Simulation summary

monoclinic Pb6S2SeTe3 in C2/m | PET-MAD-S 1.6 (machine-learned potential) | average volume per atom: 31.3 A^3/atom